Ca4Se3 [R-3m, no. 166] by rMS-RPBEl => average DOS within approximately ±0.2 eV of the Fermi level 0.106 states/eV per atom
Rb3NbO4 [I-42m, no. 121] by HSE06 => length of lattice vector a 5.944 Å, length of lattice vector c 11.14 Å, volumetric mass density 3.489 g/cm^3, average nearest-neighbor distance 2.212 Å
Ba3HfMn2O9 [P3m1] by PBEsol (remark: doubtful) => me* 0.59 mₑ
FeCoNi2 [I4/mmm, no. 139], (001) plane strained biaxially by +1.2% by PBEsol => magnetic moment per atom 1.43 μB/atom